LC-ωPBE-D3(BJ)/SMD//B3LYP-D4 gives HF-assisted water attack on SiH(SiH$_3$)$_2$–Cl (molecular model of halogen-etched silicon) with Si–Cl bond rupture in aqueous solution (associative pathway, 3 additional explicit waters, etchant concentration 1 mol/L) (remark: this method missed its lab check; the change with temperature is unreliable; rough, as its top isn't a saddle) a log10(k$_{Eyring}$/s⁻¹) per bond at 80 °C with 1 mol/L etchant of 6.0.
B3LYP-D4/C-PCM predicts that the first intermediate in the aqueous cleavage of the Si-N bond of Si(NH2)2-NH in the ring Si(NH2)2NH(SiH2NH)2 (a cluster model of silicon nitride) by HF2⁻ (3 further explicit waters, etchant at 1 mol/L, associative path; at this point: adduct) has a length of the Si–N bond to the leaving group of 1.753 Å, a length of the new Si-F bond of 1.728 Å and an angle between the newly bound group and the leaving group at the reaction center of 92 degrees.
RPBE//r2SCAN+rVV10 predicts that the reaction Sc(OCH3)2* + F* → Sc vacancy + ScF(OCH3)2(g) at a top Sc atom (originally bonded to 5 F) on fivefold site of ScF$_3$(100) (1.62 nm^2 surface supercell) (remark: not checked against measurements; the vacancy's form may be peculiar to r2SCAN+rVV10) has a desorption energy of the volatile etch product of 4.14 eV.
r2SCAN+rVV10 gives RuO4 adsorbed on a full inhibitor layer of iodoethane (bound by EtI → C2H5* + I*; 2.7 per nm²) on bare Cu(111) (1.48 nm² cell) a d$_{min}$(O_molecule–Cu_surface) of 1.96 Å, a Ru height of the precursor above the pristine layer's top heavy atom of -0.3 Å and a Bader charge of the adsorbate of -2.00 e.